DFT results

Crystal  Case  Functional  Remark  Mean adsorption energy per O atom, O taken from gaseous H2O minus H2, negative if exothermic [eV]
Cu(100) surface bearing a layer of atomic O  5.1 O atoms/nm²  rev-vdW-DF2  this method missed its lab check on pure metals  0.38